Ti$_2$In$_2$N (titanium indium nitride) [R$\bar{3}$m, #166], (10$\bar{1}$1) facet, outermost layer a half-occupied layer of N, subsurface Ti; r2SCAN; surface energy per unit area: 1.31 J m-2
Pr$_2$Ni$_5$B$_4$ (praseodymium nickel boride) [C2/m, #12], (20$\bar{1}$) facet, outermost layer B, subsurface Pr; r2SCAN; surface energy per unit area: 1.88 J m-2
Ba2MgB6O12 [R-3], (0001) surface, ending in Ba over B3O6; r2SCAN; surface energy per unit area: 0.56 J m-2
Mg2Zn3SeS4 [I-4m2], (001) surface, ending in half a plane of Zn over S, Zn, S and Mg; r2SCAN; surface energy per unit area: 0.73 J m-2
LaCuMgFeO6 [Pc], (010) surface, ending in O over O and La; r2SCAN; surface energy per unit area: 1.22 J m-2
Ti$_3$S$_4$ (titanium sulfide) [P6$_3$/m, #176], (11$\bar{2}$0) facet, outermost layer a half-occupied layer of S, subsurface Ti; r2SCAN; surface energy per unit area: 0.82 J m-2
rock-salt BaO(210) [Fm$\bar{3}$m, #225], outermost layer BaO, subsurface BaO; r2SCAN; surface energy per unit area: 0.59 J m-2
CsO$_5$SeV(001) [P2$_1$, #4], outermost layer O, subsurface Se and O; r2SCAN; surface energy per unit area: 0.25 J m-2